DFT results

When gaseous Sb(CF3)2⁺ (singlet, rearranged, cation of: bis(trifluoromethyl)antimony) is calculated with ωB97X-D3(BJ), the Hirshfeld charge of the antimony atom is 0.74 e.
When the reaction SiMe2(nOct)(NMe2) → C12H28NSi* + H* (by C-H scission; SiMe2(nOct)(NMe2) = (dimethylamino)dimethyl(octyl)silane) on clean Ru(0001) (1.57 nm² cell, gas at 10 Pa) is calculated with transition-state theory on optB88-vdW//r2SCAN+rVV10 (remark: r2SCAN+rVV10 missed its lab check on sticking probabilities; assumes that the H is carried off; crowded by its periodic images), the log10 of the net rate per site in s⁻¹ at 150 °C, for this reaction in the absence of competing ones is 4.2, the log10 of the net rate per site in s⁻¹ at 250 °C, for this reaction in the absence of competing ones is 4.2, the log10 of the net rate per site in s⁻¹ at 350 °C, for this reaction in the absence of competing ones is 4.2 and the log10 of the net rate per site in s⁻¹ at 450 °C, for this reaction in the absence of competing ones is 4.1.
When an In atom (neighbours O at 2.13, 2.13, 2.17, 2.23, 2.30 and 2.51 Å; nearest metal In at 3.16 Å; 5.2 Å from the defect) at an O vacancy (charge +1; the missing O was bonded to 4 In; nearest metals In at 2.0 Å, In at 2.4 Å, In at 2.6 Å, In at 2.6 Å and Zn at 3.3 Å) in amorphous multicomponent oxide with In, Ga and Zn cations in a mole ratio of 5:1:3 is calculated with LAK on r2SCAN geometries (remark: not checked against measurements; a learned potential made the glass; it may ionize in a larger cell; the isotropic part lacks core polarization), the isotropic hyperfine interaction with the indium-115 nucleus is 97.0 MHz, the principal ¹¹⁵In hyperfine coupling constant of least magnitude is 95.0 MHz, the A_mid(¹¹⁵In) (hyperfine principal value of intermediate magnitude) is 95.0 MHz and the principal ¹¹⁵In hyperfine coupling constant of greatest magnitude is 101 MHz.
We ran rev-vdW-DF2 on the reaction Ta(CH3)3Cl2* → Ta(CH3)3Cl* + Cl* on Al-terminated Al3Ta(110) and found that its r(Ta···Cl) of the scissile bond in the transition structure is 3.30 Å, its magnitude of the imaginary frequency at the transition state in the rigid-slab approximation is 56 cm^-1, its total net Bader charge of the adsorbed species in the TS geometry is -0.84 e and its zero-point vibrational energy correction to the forward reaction barrier is -0.03 eV.
When a short-circuited Al(111)/wurtzite Al0.67Sc0.33N(0001)/Al(111) capacitor (8 cation planes thick, ordered alloy with zigzag chains of the rarer cation, fcc Al strained to fit the film, abrupt single-domain model, with 1/3 O added for each outermost cation at its top interface, polarized away from the top interface) is calculated with LDA on r2SCAN+rVV10 geometries (remark: not checked against measurements; an electrode reconstructed; an electrode reconstructed in the reference capacitor), the top-contact Schottky barrier for electrons minus that of the stoichiometric contact is 0.78 eV.
We ran PBE0-D3(BJ)//ωB97X-D3(BJ) on the gas-phase dissociative electron attachment e⁻ + InMe2(OAc) → InMe2 + OAc⁻ (remark: not checked against measurements) and found that its thermodynamic threshold energy at 0 K is 1.32 eV.
When CH2 on the (110) surface of molybdenum is calculated with RPBE//rev-vdW-DF2 (remark: the same calculation in rev-vdW-DF2 missed its lab check), the reaction energy of formation from gaseous CH4 and gaseous H2 is 0.71 eV.
We ran HSE06 on r2SCAN geometries on Rh on Si's site at the 30° Shockley partial in Si (space group Fd-3m) (Burgers vector 1/6⟨112⟩, line along ⟨110⟩, glide plane (111), core structure: glide set, with its core atoms paired along the line, one defect per 15.4 Å of line) (remark: the same calculation in r2SCAN missed its lab check) and found that its defect–dislocation interaction energy at EF = Eg/2 above the VBM, attraction counted as positive, charge -1 at the core and +1 in bulk is 0.80 eV, its defect–dislocation binding energy for q = +1, positive for attraction is 0.22 eV, its defect–dislocation binding energy for q = 0, positive for attraction is 0.64 eV and its defect–dislocation binding energy for q = -1, positive for attraction is 1.11 eV.
When the reaction O-Mo(NtBu)2(NMe2)* + H2O → O-Mo(NtBu)(NHtBu)(NMe2)(OH)* (addition across a double bond; following O-H* + Mo(NtBu)2(NMe2)2 → O-Mo(NtBu)2(NMe2)* + HNMe2; the grafted Mo is bonded to one O of the surface) on silanol-terminated SiO2(101) in the α-cristobalite structure, αOH = 4.9 OH/nm² (single silanols only) (1.63 nm² cell) is calculated with ωB97M-V//r2SCAN+rVV10 (remark: not checked against measurements), the activation energy from the adsorbed state is 1.17 eV, the ETS − E(separated reactants) is 0.97 eV, the reverse activation energy is 0.87 eV and the overall reaction barrier, maximum energy rise from any state to a subsequent state is 1.17 eV.
We ran ωB97X-D3(BJ) on gaseous PbMe (name: methyllead) and found that its Hirshfeld charge of the lead atom is 0.21 e, its sum of Hirshfeld atomic charges over the CH3 ligand is -0.21 e, its Hirshfeld ρs(Pb) is 0.94 and its Hirshfeld spin population ρs(CH₃) is 0.06.
We ran r2SCAN+rVV10 on a C atom (in C6O6W; bonded to O and W, and to N of the surface) of reacted W(CO)6 (turned into C6H2NO6W (with NH2 from the slab, on Si)) on β-Si3N4(0001) (6.0 NH2/nm², 6.0 NH/nm²) (coverage 0.67 per nm²) (remark: other products may be lower) and found that its C–O bond length is 1.32 Å, its C–W bond length is 2.23 Å, its bond length between adsorbate C and surface N is 1.32 Å and its vertical position with respect to the top non-H surface atom prior to adsorption is 0.9 Å.
When an isolated pair of neutral S and As atoms (lowest electronic state found, positive if the As end is positive) is calculated with scalar-relativistic r2SCAN, the electric dipole moment μ(r = 1.8 Å) is 0.53 D and the electric dipole moment μ(r = 2 Å) is 1.15 D.
We ran a collision-limit estimate on ωB97M(2)//PBE0-D3(BJ) on the gas-phase reaction GeH2Br2 → GeHBr2 + H (remark: not checked against measurements) and found that its log10 of an upper bound on the high-pressure rate constant in s⁻¹ at 200 °C is -19.8, its log10 of an upper bound on the high-pressure rate constant in s⁻¹ at 300 °C is -13.3 and its log10 of an upper bound on the high-pressure rate constant in s⁻¹ at 400 °C is -8.8.
We ran PBEsol (partly with r2SCAN force constants) + T-matrix and Boltzmann transport on Zr on Si's site in 4H-SiC (space group P63mc) (4H polytype, quasi-cubic (k) Si site, neutral, 1e20 defects/cm³, 300 K, relaxation-time approximation) (remark: the same calculation in r2SCAN missed its lab check; from a small supercell, whose images affect the defect strongly) and found that its upper cutoff frequency for 50% of the cumulative phonon thermal conductivity is 2.6 THz and its phonon mean free path (MFP) at which cumulative κ reaches 50% of the total is 970 nm.
We ran optB88-vdW on rev-vdW-DF2 geometries on an ordered monolayer of the phosphonic acid C4H11O3P (R-PO(OH)2 → RPO3* + H2, R = butyl) on clean W(110) (3.54 molecules per nm², 1 per cell) (remark: not checked against measurements; noisy by about 0.05 eV) and found that its bare-substrate work function is 5.06 eV.
We ran transition-state theory on CCSD(T)//PBE0-D3(BJ) with Lindemann falloff on the gas-phase reaction Al(CH3CH(CH2)CH3)2(Me-amd) → Al(CH3CH(CH2)CH3)(Me-amd)(CH3) + CH3CHCH2 (Me-amd: N,N'-dimethylacetamidinate) (remark: the same calculation in ωB97M-V missed its lab check on main-group rates) and found that its log10 of the pressure-dependent rate constant in s⁻¹ at 300 °C and 100 Pa of N2 is -7.6.